{"formula": "ordered Sn0.5GeSi1.5N4", "sg": "C2", "xc": "SevenNet-l3i5 (machine-learned potential)", "enthalpy of formation [eV per atom]": -0.42}
{"formula": "RbCuAlN2", "sg": "P-4m2", "xc": "LDA", "remark": "doubtful: it includes the strain energy of another functional's geometry", "enthalpy of formation [eV per atom]": -0.36}
{"formula": "V2WNbO8", "sg": "Imm2", "xc": "PBE", "remark": "doubtful: it includes the strain energy of another functional's geometry", "enthalpy of formation [eV per atom]": -2.30}
{"formula": "Al3NAs2", "sg": "P3m1", "xc": "r²SCAN", "enthalpy of formation [eV per atom]": -0.56}
{"formula": "MoTi", "sg": "Cmmm", "xc": "r²SCAN", "enthalpy of formation [eV per atom]": -0.07}
{"formula": "Y4As2Te3", "sg": "P-6m2", "xc": "LDA", "enthalpy of formation [eV per atom]": -1.01}
{"formula": "MoS2", "case": "isolated sheet", "xc": "PBE", "enthalpy of formation [eV per atom]": -0.90}
{"formula": "IrNa2O3", "sg": "C2/m", "xc": "r²SCAN", "enthalpy of formation [eV per atom]": -1.40}
{"formula": "AlB5Sb6", "sg": "Amm2", "xc": "LDA", "remark": "doubtful: it includes the strain energy of another functional's geometry", "enthalpy of formation [eV per atom]": 0.91}
{"formula": "Fe2NF", "sg": "R-3m", "xc": "revPBE", "remark": "doubtful: it includes the strain energy of another functional's geometry", "enthalpy of formation [eV per atom]": -0.35}
{"formula": "ordered AlSe0.25S0.75", "sg": "P-3m1", "case": "P-3m1 ordering, 17% unlike pairs", "xc": "PBE+D3(BJ)", "enthalpy of formation [eV per atom]": -0.85}
{"formula": "ordered GaSe0.75S0.25", "sg": "P3m1", "case": "P3m1 ordering, 0% unlike pairs", "xc": "LDA", "remark": "doubtful: it includes the strain energy of another functional's geometry", "enthalpy of formation [eV per atom]": -0.58}
{"formula": "MoRuN", "sg": "P4/nmm", "xc": "PBEsol", "enthalpy of formation [eV per atom]": 0.23}
{"formula": "Mn4WVHf2", "sg": "R-3m", "xc": "r²SCAN", "remark": "doubtful: it includes the strain energy of another functional's geometry", "enthalpy of formation [eV per atom]": 0.02}
{"formula": "Nb2ZrPb3O9", "sg": "P4/mmm", "xc": "SevenNet-l3i5 (machine-learned potential)", "enthalpy of formation [eV per atom]": -2.07}
{"formula": "AgSbTeSe", "sg": "R3m", "xc": "PET-OMAD-S (machine-learned potential)", "enthalpy of formation [eV per atom]": -0.13}
{"formula": "PbSi3C4", "sg": "Cm", "xc": "PET-MAD-S 1.6 (machine-learned potential)", "enthalpy of formation [eV per atom]": 0.33}
{"formula": "Nb5ZrC6", "sg": "C2/m", "xc": "MACE-MPA-0 (machine-learned potential)", "enthalpy of formation [eV per atom]": -0.62}
{"formula": "TaScSb2Cl2", "sg": "P2/m", "xc": "r²SCAN+D3(BJ)", "enthalpy of formation [eV per atom]": -0.78}
{"formula": "Al9Ir3Gd2", "sg": "Cmcm", "xc": "PBE+U", "enthalpy of formation [eV per atom]": -0.85}
{"formula": "Hf3Zr2C4N", "sg": "Cm", "xc": "PBE", "remark": "doubtful: it includes the strain energy of another functional's geometry", "enthalpy of formation [eV per atom]": -1.24}
{"formula": "ordered La4N2S1.5Se1.5", "sg": "Pm", "xc": "PBEsol", "enthalpy of formation [eV per atom]": -1.93}
{"formula": "ordered Sc0.25In0.25Al0.5N", "sg": "P1", "case": "P1 ordering, 56% unlike pairs", "xc": "PBEsol", "remark": "doubtful: it includes the strain energy of another functional's geometry", "enthalpy of formation [eV per atom]": -1.30}
{"formula": "monoclinic HfO2", "sg": "P21/c", "xc": "LAK", "remark": "doubtful: it includes the strain energy of another functional's geometry", "enthalpy of formation [eV per atom]": -3.94, "experimental value": "formation enthalpy -1140 kJ/mol (monoclinic, 298 K)"}